DFT results

* Si on Ta's site in a stack of amorphous Ta₂O₅ between TiN(001) electrodes with 5.2 more O per nm², 2.7 Å from the electrode's outer plane at interface 1, at a site bonded to 1 N + 6 O, 8.6×10¹³ per cm²: DFT-r2SCAN (remark: one site in one model; only its sign was checked against measurements) shift of the electron barrier (positive if the effective work function rises) -0.16 eV
* B_i in a-HfO₂/a-SiO₂ between (001)-oriented TiN electrodes with an O excess of 1.7 nm⁻², 1.5 Å from the electrode's outer plane at interface 1 (with the amorphous HfO2), 8.6×10¹³ per cm²: DFT-HSE06 (remark: one site in one model; includes a wider rearrangement of the stack; only its sign was checked against measurements) shift of the electron barrier (positive if the effective work function rises) -0.49 eV
* Sc on Al's site in a stack of amorphous Al2O3 between Mo(110) electrodes with 6.2 more O per nm², 2.4 Å from the electrode's outer plane at interface 1, at a site bonded to 5 O, 8.9×10¹³ per cm²: DFT-HSE06 (remark: one site in one model; only its sign was checked against measurements) shift of the electron barrier (positive if the effective work function rises) 0.05 eV
* yttrium on hafnium's site in a stack of monoclinic HfO₂(010) sandwiched between Mo(110) electrodes, 2.6 Å from the electrode's outer plane at interface 1, at a site bonded to 1 Mo + 5 O, 9.4×10¹³ per cm²: LAK (remark: one site in one model; only its sign was checked against measurements) shift of the electron barrier (positive if the effective work function rises) 0.09 eV